DFT results

AlCa6Ga (space group I4/mmm, tetragonal) was studied in DFT-PBEsol, where its lowest optical phonon at the zone centre (negative if imaginary) equals 73.88 cm⁻¹.